Calculated properties

Calculations on Zr3ZnIn2 (No. 123) with HISS yield a near-Fermi-level density of states (DOS, window half-width ≈ 0.2 eV) of 0.496 states/eV per atom.